Calculated properties

compound & space group & method & result \\
\hline
InNScY$_2$ & P4/mmm, No. 123 & r2SCAN & average volume per atom 20.8 A^3/atom \\
Cu2Al2S3Te & C2 & DD-RSH-CAM & calculated bandgap energy 2.77 eV \\